DFT results

Compound	Space group	System	Functional	Remark	Result
Y6In3O	Cmc21	(001) surface	DFT (r2SCAN)	on the In side of (001)	barrier to splitting gaseous N2 in r2SCAN 0.00 eV
Nb3Mo7	C2/m	(31-2) surface	DFT (r2SCAN)	on (31−2), with the saddle 1.42 eV below the gas	barrier to splitting gaseous N2 in r2SCAN 0.00 eV
antiperovskite Sc3InN(100) slab	No. 221	-	DFT (r2SCAN)	on the Sc2N side of (100), with the saddle 1.80 eV below the gas	barrier to splitting gaseous N2 in r2SCAN 0.00 eV
Fe3GaAl2	P4/mmm	(001) surface	DFT (r2SCAN)	on (001), next to Fe	barrier to splitting gaseous N2 in r2SCAN 2.44 eV; transition-state energy for splitting N2 in r2SCAN 2.440 eV
Na2AgIn3	Pmm2	(100) surface	DFT (r2SCAN)	on the first side of (100), next to In and Na	barrier to splitting gaseous N2 in r2SCAN 3.24 eV; barrier to splitting adsorbed N2 in r2SCAN 3.37 eV; transition-state energy for splitting N2 in r2SCAN 3.242 eV; energy of N2's fragments side by side in r2SCAN 2.30 eV
MnFeGa2(112) slab	No. 139	-	DFT (r2SCAN)	on (112), next to Fe, Ga and Mn	barrier to splitting gaseous N2 in r2SCAN 2.60 eV; barrier to splitting adsorbed N2 in r2SCAN 2.89 eV; transition-state energy for splitting N2 in r2SCAN 2.596 eV; energy of N2's fragments side by side in r2SCAN 1.12 eV
CaIr2GaGe(001) slab	No. 107	-	DFT (r2SCAN)	on the first side of (001), next to Ca, Ga and Ir	barrier to splitting gaseous N2 in r2SCAN 4.08 eV; barrier to splitting adsorbed N2 in r2SCAN 4.33 eV; transition-state energy for splitting N2 in r2SCAN 4.078 eV; energy of N2's fragments side by side in r2SCAN 2.63 eV
Hf3CuO(130) slab	No. 63	-	DFT (r2SCAN)	on (130), with the saddle 1.92 eV below the gas	barrier to splitting gaseous N2 in r2SCAN 0.00 eV
Nd2Co2Al(001) slab	No. 71	-	DFT (r2SCAN)	on (001), with the saddle 0.12 eV below the gas	barrier to splitting gaseous N2 in r2SCAN 0.00 eV
CrB-type nickel monoboride(111) slab	-	-	DFT (r2SCAN)	on (111), next to B and Ni	barrier to splitting gaseous N2 in r2SCAN 1.87 eV; energy of N2's fragments side by side in r2SCAN -0.70 eV
EuIn2(0001) slab	No. 194	-	DFT (r2SCAN)	on the Eu side of (0001), next to Eu and In	barrier to splitting gaseous N2 in r2SCAN 2.29 eV; barrier to splitting adsorbed N2 in r2SCAN 2.88 eV; transition-state energy for splitting N2 in r2SCAN 2.288 eV; energy of N2's fragments side by side in r2SCAN 2.24 eV
Mn3Al(001) slab	No. 139	-	DFT (r2SCAN)	on the Mn side of (001), with the saddle 0.08 eV below the gas	barrier to splitting gaseous N2 in r2SCAN 0.00 eV
Fe4Al3(001) slab	No. 139	-	DFT (r2SCAN)	on (001), next to Al	barrier to splitting gaseous N2 in r2SCAN 1.17 eV
Sc5Sn(010) slab	No. 63	-	DFT (r2SCAN)	on (010), with the saddle 4.50 eV below the gas	barrier to splitting gaseous N2 in r2SCAN 0.00 eV